DFT results

r2SCAN+rVV10 predicts that the reaction SiH2(g) + H* → SiH3* (insertion in a surface bond) at a surface Si atom at a step's edge on H-covered 4H-SiC(000-1) with bilayer steps (2.62 nm² cell) (remark: a structure isn't fully relaxed) has a ZPE contribution to the saddle-point energy relative to the separated reactants of 0.07 eV, a zero-point energy correction to the adsorption energy before reaction of 0.10 eV and a difference in zero-point energy between the product and the separated reactants (product minus reactants) of 0.14 eV.
rev-vdW-DF2 predicts that a 4-atom Sn cluster on bare Si(100), with buckled dimers (p(2×2)) (lowest form found, unreacted with the surface) (remark: the same calculation in r2SCAN+rVV10 missed its lab check; the program warned about an electronic state; a cluster changed between flat and heaped in this method; the flat form isn't level) has an E_bind per atom, free-atom reference (positive = stable) of 3.59 eV.
r2SCAN predicts that an O atom (bonded to 1 In, 1 Ga and 2 Zn; 3.15 Å from the defect) at an O vacancy holding one H (charge -1; as H on metal; the missing O was bonded to 1 In, 1 Ga and 2 Zn; nearest metals Zn at 1.6 Å, Zn at 1.9 Å, Ga at 2.2 Å, In at 2.6 Å and Ga at 3.0 Å) in a-InGaZnO4 model prepared by cooling at 3 K/ps (remark: such values missed their lab check; a learned potential made the glass; metals trap two of the electrons, and in HSE06 such forms are almost never as stable as charge +1) has a ¹⁷O C_Q of -1.70 MHz and an asymmetry parameter of the nuclear quadrupole interaction of 0.86.
B3LYP-D4/C-PCM gives the first transition state in the aqueous cleavage of the Si-N bond of Si(NH2)2F-NH2 (a cluster model of silicon nitride) by F⁻ (3 further explicit waters, etchant at 1 mol/L, associative path; at this point: Si-O forms) a distance between the central Si and the leaving N of 1.709 Å, a modulus of the imaginary frequency ωi of 74 cm^-1, a length of the partially formed Si-O bond of 2.680 Å and an angle between the forming bond and the leaving-group bond of 77 deg.
HSE06 on r2SCAN geometries gives a Ga atom (with a share of the trapped electrons; neighbours O at 1.84, 1.96 and 2.03 Å; nearest metal Zn at 2.53 Å; 1.61 Å from the defect) at an O vacancy (charge 0; the missing O was bonded to 1 In, 1 Ga and 1 Zn; nearest metals Zn at 1.5 Å, Ga at 1.6 Å, In at 2.5 Å, Ga at 3.1 Å and Ga at 3.1 Å) in amorphous In-Ga-Zn oxide (In:Ga:Zn = 1:3:2) (remark: such values missed their lab check; a learned potential made the glass) a C_Q(⁷¹Ga) of -26.1 MHz and an asymmetry parameter of the nuclear quadrupole interaction of 0.83.
DD-PBE0 gives interstitial O in amorphous In-Zn-O with an In/Zn atomic ratio of 1/3 (at a site where it rests at charge 0 as a peroxide ion, with O bonded to Zn at 1.98 Å, In at 2.18 Å, and O bonded to Zn at 1.94 Å, Zn at 2.08 Å, In at 2.27 Å, Fermi level at the conduction band minimum, against ½O2) (remark: a learned potential made the glass; not checked against measurements, and a related check on crystals missed; a single hole may be bound too weakly; one site in one model) an energy of formation for charge state -1 of 0.29 eV.
r2SCAN+rVV10 with PBEsol's Born charges and ε∞ predicts that (La, Cl) co-doped rutile TiO2 with 1 La replacing Ti and 1 Cl replacing O in 8 formula units (energetically preferred among the configurations studied, no residual stress, space group No. 44 (Imm2), a ≤ b (ideal rutile host axes), monodomain at 0 K with strain held fixed) (remark: this method missed its lab check; the cell is polar, so this may be a frozen ferroelectric's response; undoped rutile TiO2 comes out much too soft) has a mean static relative permittivity of 46.5, a static k-value in the a direction of 51.2, a total (electronic + ionic) dielectric constant along b of 51.2 and a static relative permittivity along the c axis of 37.3.
r2SCAN+rVV10 predicts that a C atom (bonded to 2 C and N) of intact adsorbed aniline on bare C54-TiSi2(001) (coverage 0.64 per nm²) (remark: the thin slab distorts; the surface is metastable, as it has a lower form; a bond of the surface opens) has a minimum C–C bond length of 1.39 Å, a largest bond length d(C–C) of 1.40 Å, a r(C-N) of 1.43 Å and a perpendicular height above the outermost heavy atom of the adsorbate-free substrate of 2.7 Å.
transition-state theory on optB88-vdW//r2SCAN+rVV10 predicts that the reaction [C11H19O2]* + Hf(NMe2)4 → NMe2* + [C11H19O2]Hf(NMe2)3 (Hf(NMe2)4 = tetrakis(dimethylamido)hafnium) at a full inhibitor layer of 2,2,6,6-tetramethyl-3,5-heptanedione (enol) (bound by Hthd + NH2* → C11H19O2* + NH3; 1.7 per nm²) on amorphous Si3N4 with 4.3 NH2 and 4.3 NH per nm² (1.16 nm² cell, gas at 10 Pa) (remark: not checked against measurements; from a constrained structure, not a true saddle; its edge-sharing tetrahedra may be unusually reactive; one patch of a glass that a learned potential made; the final products' energy is unknown; the slab has a lower form; with estimated vibrations) has a log10 of the net rate per site in s⁻¹ at 150 °C, ignoring competing reactions of -81.2, a log10 of the net rate per site in s⁻¹ at 250 °C, ignoring competing reactions of -67.0 and a log10 of the net rate per site in s⁻¹ at 350 °C, ignoring competing reactions of -57.3.
r2SCAN + transition-state theory with a kT/h prefactor predicts that a Ga dangling bond (backed by two As and one O) near the interface of Al2O3 on Ga-terminated GaAs(001) (0.8 Å into the GaAs from interface 1, the upper cation-terminated (001) face of GaAs against Al2O3, total charge +1, reaction: Ga-H + H in a bond of the channel → bare Ga + H2) (remark: one path at one site in one model; the bonds that change differ from those named; not checked against measurements) has a base-10 logarithm of the reverse rate constant (s⁻¹) including zero-point energy at 125 °C of 1.5 and a base-10 logarithm of the reverse rate constant (s⁻¹) including zero-point energy at 400 °C of 6.4.
LAK gives an O vacancy in a sandwich of amorphous HfO2 between Ti3AlC(001) electrodes (in a-HfO2, 3.8 Å from the outermost atomic plane of the electrode at interface 1, coordinated by 4 Hf, 7.2×10¹³ cm⁻²) (remark: one site in one model; only its sign was checked against measurements) a ΔSBH for electrons (positive = increase in effective work function) of 0.03 eV.
r2SCAN+rVV10 with HSE06 band edges predicts that N at an interstitial site (N_i) in ZnTe (remark: a lower state may be missing; spin-orbit coupling matters here, and is left out; a charge may not be stable) has an ε(−/3−) − Ev of 2.06 eV and an Ec − ε(−/3−) of 0.26 eV.
ωB97M-V/SMD//B3LYP-D4 predicts that the aqueous oxidation of the Si-H bond of SiH-H on an edge of a ten-atom cage cut from silicon and capped with H, as on a (100) face (a cluster model of silicon) by peracetic acid (3 further explicit waters, etchant at 1 mol/L, multistep oxidation) (remark: this method missed its lab check) has an electronic energy of the pre-reaction complex with respect to the separated reactants of -33.8 kJ mol⁻¹, a ΔE_elec of TS1 (Si–O formation, 2 H transfers) vs. separated reactants of 36.8 kJ mol⁻¹, an electronic energy of the intermediate (IM, adduct) relative to the separated-reactant asymptote of 34.6 kJ mol⁻¹, an electronic energy of the second transition state relative to the separated reactants (H-O forms, Si-H breaks, O-O breaks and H transfer) of 78.7 kJ/mol and an electronic energy of the exit-channel complex relative to the separated-reactant asymptote of -459.5 kJ mol⁻¹.
HSE06 gives a near-interface C dangling bond (three C–Si back bonds) in model 3 of polar-face 4H-SiC/SiO2 after F addition (d = 0.9 Å into 4H-SiC, interface 2: SiO2/C-face 4H-SiC(000-1)) (remark: one site in one model; the site was built around H, so may be tight; a lower structure may be missing; not checked against measurements) an E_bind of F (isolated-atom reference, positive = stable against loss of the atom), same charge 0 with and without the atom of 4.03 eV, a binding energy of F relative to the gas-phase atom (Fermi energy at the valence-band maximum of 4H-SiC, positive if favourable) of 4.03 eV, a F binding energy Eb (free-atom reference, positive if bound, EF at 4H-SiC midgap) of 4.03 eV and a BE w.r.t. free F atom (positive = bound, EF at 4H-SiC CB edge) of 2.71 eV.
r2SCAN predicts that N-for-O substitution with extra H near the interface of a-SiO2 capping a-InGaZnO4 (model 2) (a-InGaZnO4 side of interface 1, d = 1.5 Å) (remark: one site in one model; the glass itself may hold the carrier; the passivant doesn't stay bonded at the defect; a nearby site is lower; a lower state of another sort isn't counted; includes a wider rearrangement of the stack; an unsure charge correction; its depth differs with its charge; the same calculation in HSE06 missed its lab check) has an Et − Ev (+4/0), a-InGaZnO4 of 0.53 eV.
PBE0-D3(BJ)//ωB97X-D3(BJ) predicts that the gas-phase dissociation AlOI → AlO + I (remark: not checked against measurements) has a BDE at 0 K of 2.93 eV.
r2SCAN gives an O atom (bonded to 2 In and 1 Zn; 2.89 Å from the defect) at an O vacancy (charge +2; the missing O was bonded to 3 In and 1 Zn; nearest metals In at 2.1 Å, Zn at 2.5 Å, In at 2.6 Å, In at 2.6 Å and In at 3.5 Å) in amorphous In-Zn mixed oxide with a molar In-to-Zn ratio of 1:1 (remark: not checked against measurements; a learned potential made the glass; includes a lasting rearrangement of the glass; without the cell's charged background, about 0.2 eV higher per unit of positive charge; with the core hole its sign may differ) an initial-state oxygen 1s core-electron binding energy minus its mean value in the film without defects of -0.62 eV and an initial-state chemical shift of the O 1s XPS binding energy from the same atom's defect-free value of -0.14 eV.
PBE0-D3(BJ)/SMD//B3LYP-D4 with 12 explicit outer waters gives the aqueous equilibrium H2P2O7²⁻ ⇌ HP2O7³⁻ + H⁺ (ligand, in any protonation state: pyrophosphate) (remark: the method's mean absolute error on like measurements is 1.6 log units) an ionisation constant pKa at 25 °C of 5.9.
rev-vdW-DF2 predicts that an overlayer of CN on Si-terminated NiSi2(111) (surface cell area 1.15 nm²) (remark: not checked against measurements) has a Ē_f per adsorbate (θ = 0.9 nm⁻², zero of energy: CH4(g), NH3(g), H2(g)) of 2.59 eV, a Ē_f per adsorbate (θ = 3.5 nm⁻², zero of energy: CH4(g), NH3(g), H2(g)) of 2.73 eV, a Ē_f per adsorbate (θ = 5.2 nm⁻², zero of energy: CH4(g), NH3(g), H2(g)) of 2.79 eV and a Ē_f per adsorbate (θ = 7.8 nm⁻², zero of energy: CH4(g), NH3(g), H2(g)) of 2.86 eV.
HSE06 gives a Cr substitutional on Ga (Cr_Ga) in CuAu-ordered AlGaAs2 in P-4m2, No. 115 (atomically ordered alloy) (remark: a charge may not be stable; this method missed its lab check) a lowest stable charge state q of -2 e.
PBE0-D3(BJ)//ωB97X-D3(BJ) gives the electron-impact fragmentation of NiCl2 gas into the cation NiCl⁺ and the atomic anion Cl⁻ (remark: not checked against measurements) a thermochemical onset at 0 K of 9.43 eV.
rev-vdW-DF2 predicts that imidazole adsorbed on bare Cu(111) (adsorbed as the whole molecule, 1.14 per square nanometre) has a minimum N-Cu distance between adsorbate N and surface Cu of 2.04 Å.
r2SCAN+rVV10 gives an O atom (bonded to C, and to Ir of the surface) of intact adsorbed hexafluoroacetylacetone (enol) on Ir(111) with a quarter monolayer of O adsorbed at fcc hollows in a (2×2) pattern (θ = 0.98 nm⁻²) (remark: a bond of the surface opens) a r(O-C) of 1.24 Å, an adsorbate–surface O–Ir bond length of 2.14 Å and a perpendicular height above the outermost heavy atom of the adsorbate-free substrate of 0.9 Å.
ωB97M-V/SMD//B3LYP-D4 with no outer waters and a literature proton hydration energy gives the aqueous equilibrium [Si(C2H4NO2)2(OH)2] + H2O ⇌ [Si(C2H4NO2)2(OH)3]⁻ + H⁺ (ligand, in any protonation state: glycinate) (remark: this method missed its lab check; the method's mean absolute error on like measurements is 4.1 log units) an ionisation constant pKa at 25 °C of 14.1 and a standard reaction Gibbs energy at 25 °C of 80.4 kJ mol⁻¹.
PBEsol predicts that P42/nmc tetragonal Hf0.5Zr0.5O2 containing 6.25% germanium on the metal sites (+1% biaxial strain relative to the polar phase's (111) plane, lowest-energy orientation for this phase, one Hf15Zr15Ge2O64 SQS cell) (remark: not checked against measurements; the tetragonal cell is distorted, and is tetragonal only on average) has an average ion-clamped dielectric constant ε∞ of 5.27.
r2SCAN gives a Zn atom (bonded to 4 O at 1.97 to 2.04 Å) in amorphous In-Ga-Zn-O (In:Ga:Zn = 1:1:2) (no defects, quench #4) (remark: such values missed their lab check; a learned potential made the glass) a C_Q (e²qQ/h) of ⁶⁷Zn of 28.1 MHz and an asymmetry parameter of the nuclear quadrupole interaction of 0.29.
HSE06 on r2SCAN+rVV10 geometries gives a free-standing (100) slab of polar orthorhombic (Pca21) Hf0.5Zr0.5O2 with 2 cation layers (bulk Ps along c, interleaved Hf and Zr atomic layers, nothing adsorbed, faces named from the direction of Ps as cut) (remark: not checked against measurements) an energy of the parent bulk crystal relative to the bulk monoclinic (P21/c) phase of 66.5 meV per cation.
r2SCAN gives C11b WSi2 with B substituted on Si sites at the (114)[1-10] symmetric tilt grain boundary (one solute per 0.82 nm² of boundary area) (remark: not checked against measurements) a Rice-Wang ΔW_sep per solute, most favorable free-surface site on either side of the fracture (< 0 embrittling) of 0.16 eV, a Δ(2γ_int), solute at its most stable site on either fracture surface of 0.03 J/m2 and a surface segregation energy from a substitutional site in bulk WSi2, solute at its most stable site on either fracture surface (negative if bound) of -1.10 eV.
RPBE//rev-vdW-DF2 predicts that the reaction 2 Ru(C6H6)(chd)(g) + 3 SiH2I2(g) → Ru2Si3(s) + 4 C6H6(g) + 5 H2(g) + 3 I2(g) (chd: 1,3-cyclohexadiene) (remark: this method missed its lab check, putting depositions too far uphill) has a reaction energy (electronic) of -1.75 eV, a free energy change of the reaction at 200 °C, 1 bar of each gas of -6.27 eV, a free energy change of the reaction at 300 °C, 1 bar of each gas of -7.09 eV and a free energy change of the reaction at 400 °C, 1 bar of each gas of -7.90 eV.
HISS gives N on O's site in amorphous In-Ga-Zn oxide (In:Ga:Zn = 4:2:3) (at an O site originally bonded to Zn at 1.94 Å, In at 2.12 Å, In at 2.24 Å, In at 2.28 Å) (remark: a learned potential made the glass; not checked against measurements, and a related check on crystals missed; one site in one model) a reaction energy ΔE for V_O (charge 0) + ½N2 → filled site (charge -1) with EF at the conduction band minimum (negative if favourable) of -0.21 eV and a reaction energy ΔE for V_O (charge +2) + ½N2 → filled site (charge -1) with EF at the conduction band minimum (negative if favourable) of -0.93 eV.
RPBE//r2SCAN+rVV10 predicts that the reaction Zr(py)* + 4 F* → Zr vacancy + ZrF4(py)(g) (py = pyridine) at a top Zr atom (originally bonded to 6 F) on β-phase ZrF4(100) (1.54 nm² surface cell) (remark: not checked against measurements) has an energy required for desorption of the etch product of 0.45 eV.
HSE06 on r2SCAN geometries predicts that an H atom (neighbours Ga at 1.59 Å (which has 4 O), Ga at 2.12 Å (4 O), Ga at 2.14 Å (5 O); nearest O at 2.49 and 2.56 Å) at an O vacancy holding one H (charge 0; as H on metal; the missing O was bonded to 3 Ga; nearest metals Ga at 1.7 Å, Ga at 1.9 Å, Ga at 2.1 Å, Ga at 2.8 Å and Ga at 3.1 Å) in amorphous Ga2O3 (remark: a learned potential made the glass; this form is never the stable one in HSE06) has a local s spin magnetization inside the PAW sphere of 0.011 electrons.